LaRhN3 in Cmmm, No. 65 by DFT (r2SCAN) => reflectance (450 nm) 43 %, reflectance (550 nm) 42 %, reflectance (633 nm) 37 %, reflectance (650 nm) 37 %
Sc2Rh4ZnIn in R-3m, No. 166 by DFT (r2SCAN) => reflectance (450 nm) 45 %, reflectance (550 nm) 41 %, reflectance (633 nm) 58 %, reflectance (650 nm) 60 %
Sc3RuIn3Ge2 in P-62m by DFT (r2SCAN) => reflectance (450 nm) 53 %, reflectance (550 nm) 51 %, reflectance (633 nm) 47 %, reflectance (650 nm) 47 %
RbLiSnSb2 in I-4m2, No. 119 by r²SCAN+rVV10 => reflectance (450 nm) 42 %, reflectance (550 nm) 36 %, reflectance (633 nm) 33 %, reflectance (650 nm) 33 %
HfTi3N2 in Amm2, No. 38 by DFT (r2SCAN) => reflectance (450 nm) 48 %, reflectance (550 nm) 49 %, reflectance (633 nm) 48 %, reflectance (650 nm) 48 %
Ti4NbC4 in I4/m by DFT (r2SCAN) => reflectance (450 nm) 44 %, reflectance (550 nm) 46 %, reflectance (633 nm) 56 %, reflectance (650 nm) 55 %
HfRhPt6 in P4/mmm, No. 123 by DFT (r2SCAN) => reflectance (450 nm) 63 %, reflectance (550 nm) 63 %, reflectance (633 nm) 59 %, reflectance (650 nm) 58 %
Li15Si4 in I-43d, No. 220 by DFT (r2SCAN) => reflectance (450 nm) 39 %, reflectance (550 nm) 43 %, reflectance (633 nm) 40 %, reflectance (650 nm) 40 %
β′-MgAg by DFT (r2SCAN) => reflectance (450 nm) 83 %, reflectance (550 nm) 77 %, reflectance (633 nm) 63 %, reflectance (650 nm) 64 %
Sr2CaPd8Pt in R-3m, No. 166 by DFT (r2SCAN) => reflectance (450 nm) 52 %, reflectance (550 nm) 57 %, reflectance (633 nm) 59 %, reflectance (650 nm) 60 %
Cu2SbSe4 in P-42m, No. 111 by DFT (r2SCAN) => reflectance (450 nm) 25 %, reflectance (550 nm) 22 %, reflectance (633 nm) 26 %, reflectance (650 nm) 26 %
SrMg5Sn2 in Immm, No. 71 by DFT (r2SCAN) => reflectance (450 nm) 65 %, reflectance (550 nm) 59 %, reflectance (633 nm) 59 %, reflectance (650 nm) 60 %
CaSc5Pd6 in Cmmm, No. 65 by DFT (r2SCAN) => reflectance (450 nm) 32 %, reflectance (550 nm) 42 %, reflectance (633 nm) 60 %, reflectance (650 nm) 63 %
Ca2Rh2GeSi in P4mm, No. 99 by DFT (r2SCAN) => reflectance (450 nm) 37 %, reflectance (550 nm) 51 %, reflectance (633 nm) 48 %, reflectance (650 nm) 48 %
Sc3ZnGa3Ge2 in P-62m, No. 189 by DFT (r2SCAN) => reflectance (450 nm) 55 %, reflectance (550 nm) 53 %, reflectance (633 nm) 56 %, reflectance (650 nm) 57 %
HfZr3Rh2 in P4mm, No. 99 by DFT (r2SCAN) => reflectance (450 nm) 54 %, reflectance (550 nm) 59 %, reflectance (633 nm) 58 %, reflectance (650 nm) 58 %
Ba2PtAuAs2 in P-6m2, No. 187 by r²SCAN+rVV10 => reflectance (450 nm) 32 %, reflectance (550 nm) 38 %, reflectance (633 nm) 36 %, reflectance (650 nm) 36 %
α-ThNi2P2 by DFT (r2SCAN) => reflectance (450 nm) 45 %, reflectance (550 nm) 43 %, reflectance (633 nm) 43 %, reflectance (650 nm) 44 %
Ir6Al2B in Fm-3m by DFT (r2SCAN) => reflectance (450 nm) 64 %, reflectance (550 nm) 51 %, reflectance (633 nm) 44 %, reflectance (650 nm) 46 %
WNiP in P-62m, No. 189 by DFT (r2SCAN) => reflectance (450 nm) 48 %, reflectance (550 nm) 46 %, reflectance (633 nm) 48 %, reflectance (650 nm) 50 %
BaPdSn4 in Cmcm, No. 63 by DFT (r2SCAN) => reflectance (450 nm) 64 %, reflectance (550 nm) 65 %, reflectance (633 nm) 70 %, reflectance (650 nm) 71 %
V4AuC2S in P-6m2, No. 187 by DFT (r2SCAN) => reflectance (450 nm) 54 %, reflectance (550 nm) 57 %, reflectance (633 nm) 59 %, reflectance (650 nm) 58 %
BaPd12B6 in R-3m, No. 166 by DFT (r2SCAN) => reflectance (450 nm) 48 %, reflectance (550 nm) 53 %, reflectance (633 nm) 53 %, reflectance (650 nm) 52 %
Sc2IrGe2 in C2/m, No. 12 by DFT (r2SCAN) => reflectance (450 nm) 45 %, reflectance (550 nm) 50 %, reflectance (633 nm) 48 %, reflectance (650 nm) 47 %
Sc4Ir2PdZn in R-3m, No. 166 by DFT (r2SCAN) => reflectance (450 nm) 33 %, reflectance (550 nm) 40 %, reflectance (633 nm) 49 %, reflectance (650 nm) 50 %
Y6N5 in C2/m by DFT (r2SCAN) => reflectance (450 nm) 23 %, reflectance (550 nm) 20 %, reflectance (633 nm) 18 %, reflectance (650 nm) 18 %
CaAu2Sb in Fm-3m, No. 225 by DFT (r2SCAN) => reflectance (450 nm) 56 %, reflectance (550 nm) 61 %, reflectance (633 nm) 71 %, reflectance (650 nm) 72 %
Mg3Pd2PtGa3 in P-62m, No. 189 by DFT (r2SCAN) => reflectance (450 nm) 71 %, reflectance (550 nm) 80 %, reflectance (633 nm) 80 %, reflectance (650 nm) 80 %
BaCa5Au6 in P2/m, No. 10 by DFT (r2SCAN) => reflectance (450 nm) 32 %, reflectance (550 nm) 34 %, reflectance (633 nm) 57 %, reflectance (650 nm) 61 %
Sc6Ru5Si in Cmmm, No. 65 by DFT (r2SCAN) => reflectance (450 nm) 41 %, reflectance (550 nm) 45 %, reflectance (633 nm) 48 %, reflectance (650 nm) 49 %
AgCd2GaO4 in I-42m by DFT (r2SCAN) => reflectance (450 nm) 13 %, reflectance (550 nm) 14 %, reflectance (633 nm) 14 %, reflectance (650 nm) 15 %
YbNiGa2 in Cmcm by DFT (r2SCAN) => reflectance (450 nm) 47 %, reflectance (550 nm) 52 %, reflectance (633 nm) 54 %, reflectance (650 nm) 55 %